At the LAK on r2SCAN geometries level, an O atom (bonded to 2 In and 1 Zn; 3.12 Å from the defect) at an O vacancy (charge +2; the missing O was bonded to 3 In; nearest metals In at 2.2 Å, In at 2.2 Å, In at 2.8 Å, In at 3.3 Å and In at 3.6 Å) in amorphous ternary oxide containing indium and zinc in a mole ratio of 2 to 1 (remark: such values missed their lab check; a learned potential made the glass; includes a lasting rearrangement of the glass) shows a ¹⁷O quadrupolar coupling constant C_Q of 4.57 MHz.
According to HSE06 ΔSCF on r2SCAN+rVV10 geometries, a surface Hf atom (bonded to 6 O, and to S of the adsorbate; 2.0 Å below the adsorbate-free surface's top heavy atom; one of 2 alike) beside the adsorbed product of the step OH* + EtSH → SEt* + H2O on hydroxyl-covered monoclinic HfO$_2$($\bar{1}$11) with OH densities of 2.3 nm⁻² (terminal) and 2.3 nm⁻² (bridging) (coverage 0.76 per nm²) (remark: its lab check passed, but had no case like this; the product may have lower forms; less sure for a transition metal in a compound) has a Hf 4f7/2 relative binding energy (substrate line set to zero) of -0.02 eV.